Crystal, Symmetry, Case, Functional, Remark, ΔEf [eV]
Ti3Mo3Ge2Si, P31m, "neutral Mo vacancy, 27-atom cell, from the pure elements", OFR2, doubtful: it includes the strain energy of another functional's geometry, 1.46
Hf4C3S, "R-3m, no. 166", "neutral Hf vacancy defect (3-fold site), 32-atom cell, from the pure elements", rev-vdW-DF2, doubtful: it includes the strain energy of another functional's geometry, 3.32
In2SiO5, "P-1, no. 2", "neutral native Si interstitial, 32-atom cell, from the pure elements", HSE06, -, 3.31
Zr3Nb2Sn3, P63/mcm, "neutral Sn vacancy, 32-atom cell, from the pure elements", MACE-MPA-0 (machine-learned potential), -, 3.44
intermetallic RuSn, "Pm-3m, no. 221", "neutral interstitial H atom, 32-atom cell, Sn-rich", SevenNet-l3i5 (machine-learned potential), -, 0.69
MgZn7O8, C2/m, "neutral O vacancy (site 2 of 4), 48-atom cell, from the pure elements", SevenNet-l3i5 (machine-learned potential), -, 4.28
Ba3SnN, Pm-3m, "neutral Sn interstitial, 40-atom cell, from the pure elements", PET-OMat-S (machine-learned potential), -, 0.07
In5PAsSb3, Imm2, "neutral In vacancy (site 3 of 5), 30-atom cell, from the pure elements", LDA, doubtful: it includes the strain energy of another functional's geometry, 2.63
W2Mo2S5Te3, "Pm, no. 6", "neutral Te vacancy defect (site 2 of 3), 24-atom cell, from the pure elements", vdW-DF3-opt1, doubtful: it includes the strain energy of another functional's geometry, 2.51
intermetallic Au7Ag3, "P-1, no. 2", "neutral Au vacancy defect (site 2 of 4), 30-atom cell, Ag-rich", r2SCAN, -, 0.66
intermetallic IrNi2CuAl4, "Pmm2, no. 25", "neutral Cu on the Ir site (next to 8 Al, 3 Cu and 3 Ir), 32-atom cell, from the pure elements", r2SCAN, -, 1.47
HfRuSb (hafnium ruthenium antimonide), "F-43m, no. 216", "neutral Hf on the Sb site, 24-atom cell, from the pure elements", PBEsol+SOC, -, 0.35
ordered Ga0.125Al0.875N, "Amm2, no. 38", "neutral Al vacancy defect (site 3 of 5), 48-atom cell, from the pure elements", r2SCAN, -, 8.46
Ga5Al2As3Sb4, Imm2, "neutral Al-on-As antisite (next to 1 Al and 3 Ga), 28-atom cell, from the pure elements", r2SCAN-L, doubtful: it includes the strain energy of another functional's geometry, 2.28
Hf2WGa2, P4/mbm, "neutral Hf-on-Ga antisite, 30-atom cell, from the pure elements", PBEsol, -, 3.33
ordered ZnS0.125Se0.875, "Cm, no. 8", "neutral Se vacancy defect (site 5 of 5), 32-atom cell, from the pure elements", LDA, doubtful: it includes the strain energy of another functional's geometry, 3.93